Simulation summary

compound & system & theory & remark & result \\
\hline
amorphous 2:1:1 indium-gallium-zinc oxide & O atom (of a hydroxyl; neighbours Zn at 2.07 Å (which has 4 O), Zn at 2.07 Å (4 O), In at 2.45 Å (4 O); H at 0.971 Å; 0.97 Å from the defect) at interstitial H (charge -1; as a hydroxyl; nearest metals Zn at 2.4 Å, Zn at 2.4 Å, Ga at 2.8 Å, In at 2.9 Å and Ga at 3.0 Å) & LAK ΔSCF on r2SCAN geometries & a learned potential made the glass; it may ionize in a larger cell; metals trap two of the electrons, and in HSE06 such forms are almost never as stable as charge +1; without the cell's charged background, about 0.2 eV higher per unit of positive charge & O 1s core-level binding energy shift relative to the O average in the defect-free film 0.40 eV \\
clean Rh(111) surface & C atom (bonded to H, 2 C and Ru, and to Rh of the surface) of intact adsorbed Ru(EtCp)2, surface coverage 1.01 nm⁻² & r2SCAN on r2SCAN+rVV10 geometries & partly dissociated, with a bond stretched by over 18% & Bader charge on C in the core-hole state, including the charge of the hole -1.08 e; increase in the adsorbate's Bader electron population with the core hole (an overestimate of the charge transfer) 0.96 \\
charge-compensated Y/Ti co-doped polar orthorhombic HfO$_{2}$ (Pca2_1) with Y on 12.5% and Ti on 6.25% of cation sites and vacancies on 3.12% of O sites & stress-free, one SQS (Hf$_{26}$Y$_{4}$Ti$_{2}$O$_{62}$), homogeneous switching, polar layers become spacers and spacers become polar & r²SCAN & not checked against measurements; the polar phase is strongly distorted & polarisation switching barrier 55.3 meV per formula unit; E$_{reversed}$ − E$_{initial}$ (dopants fixed in place) 47.1 meV per formula unit; spontaneous polarisation along c, taken as half the switched charge 37.8 μC/cm2 \\
dissociation of adsorbed CH$_{3}$NH into CH$_{3}$N* and H* on Al-terminated Ni$_{2}$Al$_{3}$(10$\bar{1}$1) & - & harmonic transition-state theory on RPBE//rev-vdW-DF2 & - & log₁₀ of the forward rate constant k$_{f}$ (s⁻¹) at 200 °C -2.3; log₁₀ of the forward rate constant k$_{f}$ (s⁻¹) at 300 °C 0.5; log₁₀ of the forward rate constant k$_{f}$ (s⁻¹) at 400 °C 2.5; common logarithm of the rate constant of the back reaction in s⁻¹ per site, at 300 °C and unit coverages 0.1 \\
the reactant complex of the gas-phase reaction Ru(acac)2(CO) + SiH3NHSiH3 → RuH(N(SiH3)2)(acac)2(CO) & singlet; second reactant: a molecular model of an imide bridge; surface modeled: silicon nitride; acac: acetylacetonate & ωB97X-D3(BJ) & - & H–N distance (bond broken in the reaction) 1.02 Å; MBO of the H–N bond that breaks in the reaction 0.88; r(Ru–H) for the bond made in the reaction 2.59 Å; bond order (Mayer) of the Ru–H bond formed on going from reactants to products 0.03; r(Ru–N) for the bond made in the reaction 2.17 Å; bond order (Mayer) of the Ru–N bond formed on going from reactants to products 0.42 \\
gaseous NbFCl2 & name: dichlorofluoroniobium & G0W0@ωB97X-D3(BJ)//ωB97X-D3(BJ) & not checked against measurements & IE of occupied level 1, numbered from the top with degenerate levels merged 8.4 eV; IE of occupied level 2, numbered from the top with degenerate levels merged 9.1 eV; IE of occupied level 3, numbered from the top with degenerate levels merged 12.1 eV; IE of occupied level 4, numbered from the top with degenerate levels merged 12.4 eV; IE of occupied level 5, numbered from the top with degenerate levels merged 12.7 eV; IE of occupied level 6, numbered from the top with degenerate levels merged 13.2 eV \\
H$_{3}$O⁺-mediated Si–O bond hydrolysis in SiF$_{3}$–OSiH$_{3}$ (SiO$_{2}$ cluster model) in aqueous solution & associative attack at 1 molar etchant, with 4 more water molecules included explicitly & ωB97M-V/SMD//B3LYP-D4 & this method missed its lab check; probably too high, as the hydronium must stay beside the bond & gas-phase ΔE$_{el}$ part of the activation Gibbs energy at 25 °C 28.7 kJ mol⁻¹; ΔΔG‡_solv (continuum model, 25 °C) -22.7 kJ mol⁻¹; ΔZPVE term in ΔG‡ (25 °C) -3.7 kJ mol⁻¹; thermal correction to ΔH‡ at 25 °C (ZPE not included) -1.6 kJ mol⁻¹; activation entropy term −TΔS‡ at 25 °C 55.1 kJ mol⁻¹ \\
gaseous Al(OAc) & name: (acetato)aluminium & G0W0@ωB97X-D3(BJ)//ωB97X-D3(BJ) & not checked against measurements & IE of occupied level 8, numbered from the top with degenerate levels merged 19.1 eV; IE of occupied level 9, numbered from the top with degenerate levels merged 24.9 eV; IE of occupied level 10, numbered from the top with degenerate levels merged 30.8 eV; IE of occupied level 11, numbered from the top with degenerate levels merged 34.1 eV \\